* free-standing (011) slab of polar orthorhombic (Pca21) Hf₀.₅Zr₀.₅O₂ with 16 cation layers, Ps along c, interleaved Hf and Zr atomic layers, nothing adsorbed: r²SCAN+rVV10 (remark: not checked against measurements; it may have no barrier to the lower form; only metastable) effective coordination number in cation layer 13 (counted from the polarization's positive face) 6.4, effective coordination number in cation layer 14 (counted from the polarization's positive face) 6.6, effective coordination number in cation layer 15 (counted from the polarization's positive face) 6.3, effective coordination number in cation layer 16 (counted from the polarization's positive face) 5.2